Simulation summary

1. double perovskite La₂ZnPtO₆: r2SCAN meta-GGA r2SCAN-calculated ε_inf 5.76